Computed values

Compound & Space group & Case & Functional & Result & measured \\
\hline
Ge3Si4 & R3m & P-on-Si substitution (PSi) (site 3 of 8), 12.5% P substitution & GGA-PBEsol & lattice parameter a 3.929 angstrom; unit-cell edge length c 65.64 angstrom; mean dopant–neighbour distance over the 4 closest atoms 2.322 angstrom; change in average atomic volume -1.125 % & - \\
GaLu3O6 & R3 & - & PBE+D3 & calculated band gap Eg 3.72 eV & - \\
B3P2Sb & P3m1 & neutral native Sb interstitial (Sb_{i}), 24 atoms per supercell & GGA-PBE & largest displacement of a host atom 1.939 angstrom & - \\
GaSb & I-4m2 & (100) surface, 8.2 Å film & DFT-LDA & calculated band gap Eg 0.00 eV & bulk GaSb (F-43m): band gap = 0.68 eV (300 K) \\